DFT results

Compound; Symmetry; System; Functional; Remark; γ_surf [J/m2]
Ti2HfCN2; Imm2; (010) surface, 8.7 Å film; r2SCAN; -; 1.57
B2 LuAu; Pm-3m; (110) surface, 5.0 Å film; AM05; doubtful: it includes the strain energy of another functional's geometry; 1.34
SnPb2CGe2; I-4m2; (100) surface, 6.2 Å film; PBEsol; -; 0.30
rhombohedral AuAg (11-20) surface; No. 166; 4.4 Å film; EAM (force field); -; 1.16
tetragonal In5PAs4 (100) surface; No. 119; 4.3 Å film; PBE; -; 0.38
C40 NbSi2 (0001) surface; No. 181; 4.4 Å film; PBEsol; -; 2.37
zircon-type ZrSiO4 (110) surface; -; 9.3 Å film; rigid-ion Morse (force field); -; 2.27
B1 LiH (110) surface; -; 5.7 Å film; LDA; doubtful: it includes the strain energy of another functional's geometry; 0.85
α-cristobalite GeO2; P41212; (001) surface, 7.3 Å film; PBEsol; doubtful: it includes the strain energy of another functional's geometry; 1.53
orthorhombic CoWP (010) surface; No. 62; 3.8 Å film; LDA; doubtful: it includes the strain energy of another functional's geometry; 2.95
ZrTiSi2; Pmc21; (010) surface, 5.1 Å film; r2SCAN; -; 2.38
orthorhombic Ag3Sn (100) surface; No. 59; 7.1 Å film; PET-OMat-S (machine-learned potential); -; 0.55